| crystal | space group | method | share of the lattice thermal conductivity that is tunnelling between modes at 600 K by the Boltzmann equation in r2SCAN+U [%] | mean width of the phonons, as a share of their frequency, at 600 K by the Boltzmann equation in r2SCAN+U [%] |
|---|---|---|---|---|
| SrCaCrNbO6 | Pc | Boltzmann equation in r²SCAN+U | 32.31 | 4.89 |
| CrTi2O5 | P-1 | Boltzmann equation in r²SCAN+U | 12.66 | 2.60 |
| Gd3FeO6 | Cmc21 | Boltzmann equation in r²SCAN+U | 21.14 | 4.54 |
| CaLaCrTiO6 | Pc | Boltzmann equation in r²SCAN+U | 31.58 | 5.03 |